Simulation summary

* Si: the Si(001) surface with 1 B and 3 Ge added, and 1 Si removed, structure 76ca84: PBEsol E_rel (start = 0) -0.46 eV
* HfO2: polar orthorhombic HfO2 with 1 La and 1 Zr added, and 2 Hf and 1 O removed, in charge state −2, structure 18ab95: DFT-r2SCAN E_rel (start = 0) -0.47 eV
* InP: the InP(110) surface with 2 O, 1 Si and 2 H added, structure f26835: PBEsol E_rel (start = 0) -0.54 eV
* BN: monolayer hexagonal BN with 3 C added and 1 N removed, structure 104ba0: PBEsol E_rel (start = 0) 0.16 eV